First-principles data

## gaseous NbFCl⁻, anion of: chlorofluoroniobium
ωB97M-V//ωB97X-D3(BJ) results
remark: a ground state's spin is unsure
ground-state spin multiplicity: 3

## wurtzite SrO, stress-free
HSE06 on r²SCAN+rVV10 geometries results
remark: not checked against measurements; the wurtzite cell's phonons weren't tested
energy relative to the rock-salt phase: 126.9 meV per formula unit

## (0001) surface of β-Si3N4 with 6.0 OH and 6.0 NH groups per square nanometre, reaction N-H* + Hf(OtBu)4 → N-Hf(OtBu)3* + tBuOH (Hf(OtBu)4 = tetrakis(tert-butoxo)hafnium), 1.50 nm² cell, gas at 10 Pa
transition-state theory on optB88-vdW//r²SCAN+rVV10 results
remark: r2SCAN+rVV10 missed its lab check on sticking probabilities; a higher saddle may lie on the way; the slab has a lower form; with estimated vibrations
log10 of the net rate per site in s⁻¹, ignoring competing reactions (150 °C): -10.9
log10 of the net rate per site in s⁻¹, ignoring competing reactions (250 °C): -10.1
log10 of the net rate per site in s⁻¹, ignoring competing reactions (350 °C): -9.6
log10 of the net rate per site in s⁻¹, ignoring competing reactions (450 °C): -9.2

## F adsorbed on Al-terminated NiAl(100) (CsCl structure, one adatom per cell), 131 Å² surface cell
DFT-r2SCAN results
mean Al-F bond length between added atoms and the substrate: 1.68 Å

## SiH4 adsorbed on fluorinated α-Al2O3(0001), with 15.3 bridging F per nm², coverage 0.73 per nm², intact
ωB97M-V//r²SCAN+rVV10 results
remark: not checked against measurements
adsorption energy (negative if bound): -0.18 eV

## amorphous mixed oxide of indium, gallium and zinc in the atomic proportions 3:2:1, O atom (bonded to 1 In, 1 Ga and 1 Zn at 1.81 to 2.08 Å), defect-free, quenched sample 1
r²SCAN with semicore states results
remark: such values missed their lab check; a learned potential made the glass
quadrupole coupling C_Q of ¹⁷O: 4.08 MHz

## [MnCl(OH)(H2O)4]+ (solvent: water), octahedral, quintet
B3LYP-D4/C-PCM with no outer waters results
highest harmonic wavenumber: 3817 cm-1

## initially unpassivated, dimerized diamond (100) in the symmetric (2×1) structure, after adsorbing 15.8 fluorine atoms per nm², reaction F(g) → F(surface), 1.01 nm² cell
RPBE//r²SCAN+rVV10 results
remark: r2SCAN+rVV10 missed its lab check on metals; r2SCAN+rVV10's magnetism here may be an artefact
mean reaction energy (from zero up to this coverage): -4.22 eV

## bare platinum(111), reaction [C2H3O2]* + MoCl5 → Cl* + [C2H3O2]MoCl4* at a full inhibitor layer of acetic acid (bound by AcOH → C2H3O2* + ½ H2; 7.2 per nm²), less one molecule per cell,, 1.67 nm² cell, gas at 10 Pa
transition-state theory on rev-vdW-DF2//r²SCAN+rVV10 results
remark: not checked against measurements; a product has no bond to the surface, and might desorb; each molecule is taken to wait as the bound ion; the adsorbed precursor is ionized, so this holds only at about one per cell; the product can fall back, so it assumes a further step that takes 1 s; with estimated vibrations
log10 of the net rate per site in s⁻¹, ignoring competing reactions (250 °C): -0.5
log10 of the net rate per site in s⁻¹, ignoring competing reactions (400 °C): -3.5
log10 of the net rate per site in s⁻¹, ignoring competing reactions (550 °C): -5.3

## free-standing (11-20) film of 5 cation layers cut from hexagonal (P-3m1) La2O3, indexed on a 3.9 × 3.9 × 6.1 Å cell, bare
HSE06 on r²SCAN+rVV10 geometries results
remark: not checked against measurements; the k-mesh can miss a band edge
electron affinity (from the bulk band edge, mean of both faces): -0.39 eV

## amorphous InGaZnO4 of low density (5.24 g/cm³), O atom (bonded to 1 In and 2 Ga at 1.85 to 2.08 Å), defect-free, quenched sample 3
r²SCAN with semicore states results
remark: such values missed their lab check; a learned potential made the glass
quadrupole coupling C_Q of ¹⁷O: 6.12 MHz

## amorphous In-Ga-Zn oxide (In:Ga:Zn = 1:1:2), O atom (bonded to 4 Zn; 3.31 Å from the defect) at an O vacancy (charge 0; the missing O was bonded to 1 Ga and 2 Zn; nearest metals Ga at 1.5 Å, Zn at 1.6 Å, Zn at 1.7 Å, Zn at 3.2 Å and Ga at 3.3 Å)
LAK on r²SCAN geometries results
remark: such values missed their lab check; a learned potential made the glass
quadrupole coupling C_Q of ¹⁷O: -1.53 MHz

## gas-phase dissociative ionization e⁻ + Ti(NMe2)3 → Ti(NMe2)2⁺ + NMe2 + 2 e⁻
PBE0-D3(BJ)//ωB97X-D3(BJ) results
remark: not checked against measurements
thermochemical threshold energy at 0 K: 9.16 eV

## wurtzite aluminum nitride in P63mc, point defect S_N, charge +1, no free-carrier scattering, 1e20 defects/cm³
PBEsol (partly with r²SCAN force constants) + T-matrix and Boltzmann transport results
remark: the same calculation in r2SCAN missed its lab check on dopants that give free carriers; the defect's scattering is probably a little low
mean phonon-defect scattering rate from the force-constant change alone (2 THz): 0.17 ns⁻¹
mean phonon-defect scattering rate from the force-constant change alone (3 THz): 1.1 ns⁻¹
mean phonon-defect scattering rate from the force-constant change alone (4 THz): 5.7 ns⁻¹
mean phonon-defect scattering rate from the force-constant change alone (6 THz): 95 ns⁻¹
mean phonon-defect scattering rate from the force-constant change alone (8 THz): 91 ns⁻¹
mean phonon-defect scattering rate from the force-constant change alone (12 THz): 54 ns⁻¹

## RuAl in Pm-3m, free-standing 3.01 nm thick (111) film, 35 atomic layers, both faces Al-terminated, 300 K, current along [10-1], by projection on atomic spheres
DFT-r2SCAN results
share of the ballistic conductance (layer 19 from the top, Al): 0.2 %
share of the ballistic conductance (layer 20 from the top, Ru): 5.9 %
share of the ballistic conductance (layer 21 from the top, Al): 0.2 %
share of the ballistic conductance (layer 22 from the top, Ru): 5.3 %
share of the ballistic conductance (layer 23 from the top, Al): 0.2 %
share of the ballistic conductance (layer 24 from the top, Ru): 5.6 %

## an isolated pair of neutral Li and Fe atoms, lowest electronic state found
scalar-relativistic r²SCAN results
highest occupied orbital energy (0.3 Å apart): -5.35 eV
highest occupied orbital energy (0.35 Å apart): -5.13 eV
highest occupied orbital energy (0.4 Å apart): -4.61 eV
highest occupied orbital energy (0.45 Å apart): -4.18 eV
highest occupied orbital energy (0.5 Å apart): -3.86 eV
highest occupied orbital energy (0.6 Å apart): -3.53 eV

## one palladium atom on free-standing monolayer 1H-MoS2 with a vacancy of one molybdenum and all its six sulfur neighbours, where it lands, in a periodic sheet of 74 atoms
HSE06+rVV10 on r²SCAN+rVV10 geometries results
highest filled level relative to the vacuum (on the atom's side): -6.18 eV
lowest empty level relative to the vacuum (on the atom's side): -5.41 eV

## hydroxylated monoclinic HfO2(-111), with 2.3 terminal OH and 2.3 bridging OH per nm², surface Hf atom (bonded to 6 O and H, and to C of the adsorbate; 1.8 Å below the adsorbate-free surface's top heavy atom) beside the adsorbed product of the step O-H* + Hf(MeCp)2Me(OMe) → O-Hf(MeCp)Me(OMe)* + MeCpH, coverage 0.76 per nm²
HSE06 ΔSCF on r²SCAN+rVV10 geometries results
remark: its lab check passed, but had no case like this; the product may have lower forms; less sure for a transition metal in a compound
core-level Hf 4f7/2 binding-energy shift (relative to the substrate's own line): 0.15 eV

## CaAl2Ge2 in P-3m1, r2SCAN structure
r²SCAN + Boltzmann transport with a constant relaxation time results
remark: this method missed its lab check on Hall coefficients for a constant mean free path; its Fermi surface is small, so slight doping could change this greatly; the mean Hall coefficient's sign depends on the scattering that is assumed; so anisotropic that a polycrystal's value can lie far from the mean
ordinary weak-field Hall coefficient at 295 K (negative if electron-like) (field along a): 49.1 ×10⁻¹⁰ m³/C
ordinary weak-field Hall coefficient at 295 K (negative if electron-like) (field along c): 49.6 ×10⁻¹⁰ m³/C
ordinary weak-field Hall coefficient at 295 K (negative if electron-like) (averaged over directions): 49.3 ×10⁻¹⁰ m³/C

## w-Al0.75Sc0.25N:(Si,C) with Si substituting 4.17% of cations and C substituting 4.17% of anions, stress-free, one quasi-random Al34Sc12Si2C2N46 cell, single domain
r²SCAN+rVV10 results
remark: not checked against measurements
piezoelectric constant e33: 2.41 C/m²
piezoelectric constant e31: -0.74 C/m²
piezoelectric constant e15: -0.25 C/m²
piezoelectric constant e31,f of a clamped film: -2.03 C/m²

## organosilicate glass (SiCOH) with one methyl group to each Si (modelled as Si22C22O33H66), one Ne atom, at one cell's bottleneck, centred 1.28 Å from the nearest atom of the undisturbed glass, closest contact Ne to H 2.22 Å
r²SCAN on r²SCAN+rVV10 geometries results
remark: not checked against measurements; the glass is a bond-switching model
barrier to permeation (highest point of the easiest path through the glass, relative to the free gas): 0.33 eV
barrier to diffusion (highest point of the easiest path through the glass, relative to the lowest site): 0.36 eV

## rutile cell of 16 TiO2 formula units with 2 Ti replaced with Al and 1 O atom removed, lowest arrangement found, (110) film strained 50% of the way to the lattice of RuO2, space group Cm
r²SCAN+rVV10 results
remark: not checked against measurements; the rutile cell can't hold a distortion that may lower it; for one orientation of the dopants
share of O in the valence band edge: 0.99
share of Ti in the conduction band edge: 0.95
share of O in the conduction band edge: 0.05

## excess Ga atom in non-crystalline Si3N4, charge +1, mean over cells
HSE06 on r²SCAN geometries results
remark: not checked against measurements; a learned potential made the glass; an electronic state is unsure; the guest binds to a flaw of the glass in some cells; a lower path may be missing
barrier to migrate 10 Å from its lowest site: 4.55 eV

## rhombohedral LAO, point defect Mg_Al, charge -1, atom: O with 1 Al at 1.84 Å, 1 Mg at 2.00 Å and 4 La at 2.46 to 2.88 Å, 2.0 Å from the defect
r²SCAN ΔSCF results
remark: such values missed their lab check
core-level O 1s binding-energy shift (relative to the perfect crystal): -0.51 eV
initial-state part of the O 1s shift (relative to the perfect crystal): -0.49 eV
final-state (screening) part of the O 1s shift (relative to the perfect crystal): -0.02 eV

## alpha-aluminium fluoride in R-3c, point defect H_F
DFT-HSE06 results
distance from the H atom to its nearest neighbour, F (charge +2): 1.08 Å
displacement of the H atom from the lattice site (charge +2): 3.90 Å

## H_i at the Σ5 (310)[001] STGB of CsCl-type RhAl, one solute atom per 0.84 nm²
DFT-r2SCAN results
remark: not checked against measurements
Rice-Wang change in the work of separation per solute atom (negative if embrittling) (solute at its most stable site on either fracture surface): -0.67 eV
change in the work of separation per area (solute at its most stable site on either fracture surface): -0.13 J/m²
free-surface segregation energy from an interstitial site in bulk RhAl (negative if bound) (solute at its most stable site on either fracture surface): -2.14 eV

## a-InGaO (In:Ga = 1:5), O atom (neighbours Ga at 1.83 Å (which has 4 O), Ga at 1.90 Å (4 O), In at 2.16 Å (5 O); 2.46 Å from the defect) at an O vacancy (charge +1; the missing O was bonded to 1 In and 2 Ga; nearest metals Ga at 2.1 Å, In at 2.1 Å, Ga at 2.6 Å, Ga at 2.9 Å and Ga at 3.4 Å)
DFT-r2SCAN results
remark: a learned potential made the glass; it may ionize in a larger cell; this form is never the stable one in HSE06
net s spin on the atom (in its PAW sphere): 0.016 electrons
net p spin on the atom (in its PAW sphere): 0.038 electrons

## loss of a neutral Hf atom on electron ionization of gaseous Hf(OH) to leave OH⁺ and 2 free electrons
B2GP-PLYP-D3(BJ)//ωB97X-D3(BJ) results
remark: not checked against measurements; an atom's spin-orbit lowering may be too small
thermochemical threshold energy at 0 K: 18.61 eV

## Mn at the Σ11 (113)[1-10] symmetric tilt grain boundary in fcc Cu, substituting for Cu, 3.14 solute atoms per nm²
LDA + Landauer transport results
remark: the same calculation in r2SCAN missed its lab check on pure metals' clean boundaries; what a magnetic solute adds depends strongly on the functional; may not be converged
specific resistance added to the clean boundary's: 0.177 fΩ m²
specific resistance: 0.241 fΩ m²
mean electron reflection probability: 21.5 %
Landauer conductance per area: 0.8927 ×10¹⁵ S/m²

## α-cristobalite SiO2(101) with 4.9 single silanols per nm², Hf atom (in C6H18HfN3; bonded to 3 N, and to 2 O of the surface) of the adsorbed product of the step O-H* + HfCp(NMe2)3 → O-Hf(NMe2)3* + CpH, coverage 0.61 per nm²
r²SCAN ΔSCF on r²SCAN+rVV10 geometries results
remark: not checked against measurements; the product may have lower forms; less sure for a transition metal in a compound
core-level Hf 4f7/2 binding-energy shift (relative to Hf bonded to 3 N and 5 C in gaseous HfCp(NMe2)3): 0.58 eV
initial-state part of the Hf 4f7/2 shift (relative to Hf bonded to 3 N and 5 C in gaseous HfCp(NMe2)3): 0.87 eV
final-state (screening) part of the Hf 4f7/2 shift (relative to Hf bonded to 3 N and 5 C in gaseous HfCp(NMe2)3): -0.29 eV

## a free-standing (011) film of 8 cation layers cut from polar orthorhombic (Pca21) ZrO2, polar axis c, 1×2 cell, with 3 × (OH⁻ added on the positive face and H⁺ added on the negative face) per 76 Å² cell
r²SCAN+rVV10 results
remark: not checked against measurements; it may have no barrier to the lower form; only metastable
mean bond length of O bound to 2 cations (at the polarization's negative face): 2.04 Å
mean Bader charge of O bound to 2 cations (at the polarization's negative face): -1.33 e
mean bond length of O bound to 3 cations (at the polarization's negative face): 2.12 Å
mean Bader charge of O bound to 3 cations (at the polarization's negative face): -1.32 e
mean bond length of OH bound to 1 cation (at the polarization's negative face): 2.04 Å
mean Bader charge of OH bound to 1 cation (at the polarization's negative face): -0.66 e

## polar orthorhombic HfO2 (space group Pca2_1) with 6.25% of the cations replaced by La and 6.25% by Nb, stress-free, one quasi-random Hf28La2Nb2O64 cell, lowest unconstrained path found for polarization reversal in 32 formula units
HSE06 on r²SCAN+rVV10 geometries results
theoretical band gap (at the transition state): 4.80 eV